[r2SCAN] Ba2Pd5Au12 (R-3m): average partial charge on barium by Bader partitioning = 1.40 e, average partial charge on palladium by Bader partitioning = -0.03 e, average partial charge on gold by Bader partitioning = -0.22 e